DFT results

InGaZnO₄ in a low-density amorphous state at 4.75 g/cm³, Zn atom (bonded to 4 O at 1.93 to 2.04 Å), defect-free, melt-quenched sample 4 | LAK on r²SCAN geometries (remark: such values missed their lab check; a learned potential made the glass) | ⁶⁷Zn quadrupole coupling constant (C_Q): 47.4 MHz